Simulation summary

Cs2LiFeCl6 in Fm-3m, (110) face, 7.1 Å film / r2SCAN+rVV10 (remark: not the ground state) / net magnetic moment μ: 0.50 μ_B/atom
FeRhCu2 in I-4m2, (100) face, 5.5 Å film / DFT-HSE06 / net magnetic moment μ: 1.05 μ_B/atom
melilite-type Be2Pr2GeO7, (100) face, 3.8 Å film / DFT-HSE06 (remark: not the ground state) / net magnetic moment μ: 0.33 μ_B/atom
Mn3B2 in P4/mbm, (101) face, 7.7 Å film / DFT-HSE06 / net magnetic moment μ: 1.65 μ_B/atom
Fe5Co3 in I4/mmm / DFT-PBEsol / net magnetic moment μ: 2.28 μ_B/atom
Rh3Ni4 in I4/mmm / r2SCAN+rVV10 / net magnetic moment μ: 0.88 μ_B/atom
Mn3Ir in Pm-3m, (111) face, 4.1 Å film / DFT-PBEsol (remark: doubtful: the cells may be in different spin or electronic states, so their differences needn't come from the stated change) / net magnetic moment μ: 0.00 μ_B/atom
Co2Pt2NiAl5 in Amm2 / DFT (LDA) / net magnetic moment μ: 0.01 μ_B/atom
TiHf2NbO8 in Cmmm, (010) face, 10.2 Å film / optB88-vdW / net magnetic moment μ: 0.02 μ_B/atom
RhSe2O8 in C2/m / r2SCAN-L / net magnetic moment μ: 0.09 μ_B/atom
CoPt in R3m, (11-20) face, 5.3 Å film / DFT-r2SCAN / net magnetic moment μ: 1.17 μ_B/atom
Fe2Pd7 in Fmmm, (001) face, 11.6 Å film / optPBE-vdW / net magnetic moment μ: 0.98 μ_B/atom
CoNiCu2 in P3m1, (11-20) face, 3.7 Å film / DFT-PBEsol / net magnetic moment μ: 0.65 μ_B/atom
Zr3Fe2Rh, (110) surface slab, about 9 Å thick ({110} on the underlying cubic axes), with Ni for the outermost Fe / DFT-PBEsol / net magnetic moment μ: 0.07 μ_B/atom
Fe4PtPd2Ni3 in P4mm, (110) face, 5.5 Å film / DFT-PBEsol / net magnetic moment μ: 1.48 μ_B/atom
MnS6F2 in C2/m, nanosheet, 2 layers / DFT (LDA) (remark: not the ground state) / net magnetic moment μ: 0.56 μ_B/atom
PtNi4 in I4/m, (110) face, 8.0 Å film / DFT (LDA) / net magnetic moment μ: 0.58 μ_B/atom
RuIrCo3 in Imm2, (010) face, 5.3 Å film / DFT-HSE06 / net magnetic moment μ: 1.78 μ_B/atom
GdHg, (110) surface slab, about 13 Å thick, with Mn for the outermost Gd / DFT-PBEsol / net magnetic moment μ: 3.07 μ_B/atom
Fe8Pt in I4/mmm, (100) face, 4.3 Å film / r2SCAN+SOC / net magnetic moment μ: 2.70 μ_B/atom
VTaO4 in P21/c, (001) surface, 5.0 Å film / DFT-HSE06 / net magnetic moment μ: 0.33 μ_B/atom
Na2UI6 in R-3, nanosheet, 2 layers / r2SCAN+D3(BJ) / net magnetic moment μ: 0.22 μ_B/atom
Sc4FeCo3, (100) surface slab, about 9 Å thick ({110} on the underlying cubic axes), with Ru for the outermost Co / DFT-r2SCAN / net magnetic moment μ: 0.37 μ_B/atom
CeTeCl, (001) surface slab, about 8 Å thick / TASK / net magnetic moment μ: 0.33 μ_B/atom